Experimentally, Ga2Ru (Fddd) has an optical gap of 0.85 eV (298 K). Ga₂Ru [Fddd] was studied in WC (remark: doubtful: the gap is so narrow that the bands may be crossed or inverted), where its calculated band-gap energy equals 0.1 eV. Within rVV10, TaPt2SSe5 [Cm] is found to have an E_form of -0.4 eV per atom. Ga₂ZnV(1 0 0) surface [I-4m2] (7.3 Å film) was studied in PBEsol (remark: doubtful: the cells may be in different spin or electronic states, so their differences needn't come from the stated change), where its work function equals 4.4 eV. InZnZr₂(1 1 0) surface [Pmmm] (5.0 Å film) was studied in PET-OMAD-S (machine-learned potential), where its E_surf equals 1.5 J m-2. Within PBEsol, LaPdGa4 [Cmcm] is found to have a near-Fermi-level density of states (DOS, window half-width ≈ 0.4 eV) of 0.337 states/eV per atom. Within r²SCAN, Al₂GaP₃ [Cmc2₁] is found to have an average volume per atom of 20 Å³ per atom. Within BEEF-vdW, AlGa₃P₂Sb₂(11-20) surface [R3m] (6.1 Å film) is found to have an E_vac − E_CBM of 5.0 eV. The point defect Ag_Pd in delta-Al₃Pd₂ [P-3m1] (1 in 18) was studied in PBEsol, where its near-Fermi-level density of states (DOS, window half-width ≈ 0.4 eV) equals 0.234 states/eV per atom. Within PBEsol, BiSn₂SbSe₅ [Cm] is found to have an average volume per atom of 28 Å³ per atom. The point defect Zr_Sc in ScLaP [I4/mmm] (10% Zr) was studied in r²SCAN, where its lattice parameter a equals 4.233 Å, its unit-cell parameter c equals 15.84 Å, its mean distance between the dopant and its 8 nearest neighbours equals 2.878 Å and its atomic volume change ΔΩ/Ω0 equals -0.124 %. The point defect S_P in FeHfP [Pnma] (1 in 8) was studied in PBEsol, where its near-Fermi-level density of states (DOS, window half-width ≈ 0.4 eV) equals 0.656 states/eV per atom. Within HSE06, F substituting for O in CmO2 [Fm-3m] (1 in 16) is found to have a total spin magnetic moment of the cell of 49 μ_B and a largest on-site spin moment of 6.246 μ_B. NiPd₂(0 0 1) surface [I4/mmm] (5.4 Å film) was studied in HSE06 (remark: doubtful: the cells may be in different spin or electronic states, so their differences needn't come from the stated change), where its magnetic moment per atom equals 0.6 Bohr magnetons per atom. The point defect Ge_In (11-fold site) in Sn₂In₆Au₇ [R3] (1 in 12) was studied in r²SCAN, where its near-Fermi-level density of states (DOS, window half-width ≈ 0.4 eV) equals 0.372 states/eV per atom. Within r²SCAN, the (10-10) surface of SrAu2Ga [P63/mmc] (11.7 Å film) is found to have a near-Fermi-level density of states (DOS, window half-width ≈ 0.2 eV) of 0.530 states/eV per atom. Pt₈Ti(1 0 0) surface [I4/mmm] (4.1 Å film) was studied in r²SCAN, where its near-Fermi-level density of states (DOS, window half-width ≈ 0.2 eV) equals 1.795 states/eV per atom. Within PET-MAD-S 1.6 (machine-learned potential), the point defect V_Sb× in ordered ScAs₀.₅Sb₀.₅ [P6₃/mmc] (32-atom cell, from the pure elements) is found to have an energy of formation of 2.8 eV. Within r²SCAN, Rh substituting for Pt (site 3 of 3) in a sheet of VPt3S2Se6 (16.7% Rh) is found to have a valence band maximum below the vacuum level of 5.7 eV. Within HSE06+D3, Sb₂STe₂ [P2/m] is found to have a calculated band-gap energy of 0.5 eV. Gd2Co2Pb5Si [Amm2] was studied in PBEsol, where its bulk modulus equals 72 GPa. Within HSEsol, ZnCd₂PbSe₄(0 1 0) surface [Cm] (6.4 Å film) is found to have a valence band maximum below the vacuum level of 5.7 eV. The point defect V_O× (site 1 of 3) in ordered Ge₀.₂Si₀.₈O₂ [F222] (30-atom cell, from the pure elements) was studied in HSE06 (remark: doubtful: two programs disagree under PBEsol), where its energy of formation equals 4.7 eV. Within HSE06, the point defect Ge_As in Sr₅As₃ [P6₃/mcm] (1 in 12) is found to have a substitution energy E_sub of 1.7 eV. Hg₄Cd₂STe₅ [P3m1] was studied in r²SCAN, where its calculated HOMO-LUMO energy gap ΔEHL equals 0.000 eV.